Calculated properties

According to r²SCAN+SOC, Y4BSeS2 in Imma (Imma order with 46% unlike pairs) (remark: doubtful: it includes the strain energy of another functional's geometry) has an energy relative to the Cmmm order of 44.20 meV/atom.

At the SevenNet-0 (machine-learned potential) level, ordered Mg₀.₂₅Cd₀.₇₅O in #65 (P2/m ordering) shows an energy relative to the Cmmm order of 0.000 meV/atom.

At the TPSS level, CaSnBi2O8 in Imm2 (remark: doubtful: it includes the strain energy of another functional's geometry) shows an energy relative to the Cmmm order of 40.18 meV/atom.

According to DFT-PBEsol, ordered PbS₀.₂₅Se₀.₂₅Te₀.₅ in #74 (Imma-ordered, unlike-pair fraction 46%) has an energy relative to the Cmmm order of -44.46 meV/atom.

At the DFT (LDA) level, Mn₂IrO₄ in #10 (remark: doubtful: it includes the strain energy of another functional's geometry) shows an energy relative to the Cmmm order of 101.2 meV/atom.